## Au₄CsRbP₂ (space group F222)
r²SCAN results
a-axis lattice constant: 8.637 Å
b: 8.638 Å
length of lattice vector c: 14.12 Å
density: 6.738 g/cc
average nearest-neighbor distance: 2.709 Å
mean interatomic distance between phosphorus and its 4 nearest neighbouring atoms: 2.333 Å